cubic CaF2 (-0.5% biaxial strain parallel to (111)) was studied in r²SCAN, where its reciprocal of the direction-averaged inverse hole effective mass equals 1.976 mₑ, its strain energy equals 0.290 meV/atom and its average of the two in-plane principal stresses (tension taken as positive) equals -0.702 GPa.
A sheet of WMo3O12 (-1% biaxial strain in its plane) was studied in GLLB-SC, where its reciprocal of the direction-averaged inverse hole effective mass equals 1.278 mₑ.